First-principles data

| compound | symmetry | functional | remark | formation energy per atom [eV per atom] | lab value |
|---|---|---|---|---|---|
| tetragonal Mn3CoNi4Al8 | I4/mmm | MACE-MPA-0 (machine-learned potential) | - | -0.50 | - |
| orthorhombic NaLiY2F8 | Cmcm | GGA-PBEsol | - | -3.74 | - |
| CrB-type NbB | - | GGA-PBEsol | - | -0.85 | - |
| monoclinic Cu3Ag3Sn2Sb2 | Pm | r2SCAN meta-GGA | - | 0.13 | - |
| BaSr2RuSb2O6 | P3m1 | GGA-PBEsol | - | -1.78 | - |
| tetragonal CaTi2Ir3 | P4/mmm | mBEEF | doubtful: it includes the strain energy of another functional's geometry | -0.74 | - |
| tetragonal ScCoC2 | P4/nmm | MACE-MPA-0 (machine-learned potential) | - | -0.39 | - |
| rhombohedral BaSb2B2O7 | R32 | AM05 | doubtful: it includes the strain energy of another functional's geometry | -2.08 | - |
| hexagonal Mn4AlC2As | P-6m2 | r2SCAN meta-GGA | doubtful | -0.14 | - |
| monoclinic Nb2TeSeS2 | Pm | rVV10 | - | -0.86 | - |
| triclinic Cd4As3P5 | P1 | SevenNet-l3i5 (machine-learned potential) | - | -0.10 | - |
| tetragonal Hf5Ru4Co | P4/mmm | OFR2 | doubtful: it includes the strain energy of another functional's geometry | -0.72 | - |
| trigonal MgLaIr2Ge2 | P-3m1 | rMS-RPBEl | doubtful: it includes the strain energy of another functional's geometry | -0.65 | - |
| tetragonal Y2Si2O7 | P43212 | r2SCAN meta-GGA | - | -3.51 | - |
| hexagonal MgLaAg2 | P63/mmc | PET-OMAD-S (machine-learned potential) | - | -0.25 | - |
| orthorhombic Mg5Sb | Cmmm | r2SCAN+D3(BJ) | - | -0.12 | - |
| TiSb | P213 | PET-MAD-S 1.6 (machine-learned potential) | - | -0.54 | TiSb (P63/mmc): formation enthalpy -140.6 kJ/mol (combustion calorimetry) |
| Zr3Se4Te2 | C2/m | rVV10 | - | -1.15 | - |
| tetragonal Rb2MgCl2Br2 | I4/mmm | r2SCAN meta-GGA | - | -2.14 | - |
| monoclinic NiC2N2Se2 | C2/m | BEEF-vdW | - | 0.26 | - |
| W4C3 | R-3m | TM | doubtful: it includes the strain energy of another functional's geometry | 0.13 | - |
| tetragonal Pd5Ni | P4/mmm | PET-OMat-S (machine-learned potential) | - | 0.00 | - |
| Hf3CP | Cmcm | PET-OMAD-S (machine-learned potential) | - | -1.11 | - |
| orthorhombic K4Zn2PbSn | Amm2 | GGA-PBEsol | - | -0.13 | - |